Calculated properties

| Compound | Space group | Method | Distance to the next valence band [eV] |
|---|---|---|---|
| RbLiGa2Cl8 | R-3 | r2SCAN+rVV10 | 0.00 |
| TlZn(SO4)Cl | P21/c | DFT-r2SCAN | 0.00 |
| MgBaSi | Pnma, orthorhombic | DFT-r2SCAN | 0.00 |
| Sr<sub>2</sub>Sb<sub>2</sub>S<sub>5</sub> | P2<sub>1</sub>/c, monoclinic | r2SCAN+rVV10 | 0.00 |
| palmierite-type Nb<sub>2</sub>Ba<sub>3</sub>O<sub>8</sub> | - | DFT-r2SCAN | 0.00 |
| AgCs<sub>5</sub>O<sub>2</sub>Te | P4/mmm, tetragonal | r2SCAN+rVV10 | 0.00 |
| TcKCl<sub>3</sub> | C2/c, monoclinic | r2SCAN+rVV10 | 0.00 |
| Cs4Li2BiSb | P-6m2 | r2SCAN+rVV10 | 0.00 |
| Sn<sub>2</sub>Si<sub>2</sub>O<sub>7</sub> | P-1, triclinic | DFT-r2SCAN | 0.03 |
| Zn<sub>3</sub>Sr<sub>2</sub>F<sub>10</sub> | C2/m, monoclinic | DFT-r2SCAN | 0.00 |
| ZnCdCsCl<sub>5</sub> | C2/c, monoclinic | r2SCAN+rVV10 | 0.01 |
| NbHS<sub>2</sub> | R3m, rhombohedral | r2SCAN+rVV10 | 1.05 |
| ZnSr<sub>2</sub>Br<sub>6</sub> | P2<sub>1</sub>/c, monoclinic | r2SCAN+rVV10 | 0.00 |
| Na2TlSbBr6 | R3 | r2SCAN+rVV10 | 0.82 |
| ordered KI<sub>0.5</sub>Br<sub>0.5</sub> | Pmmn, orthorhombic | r2SCAN+rVV10 | 0.06 |
| PtLaI | P-3m1, trigonal | r2SCAN+rVV10 | 0.89 |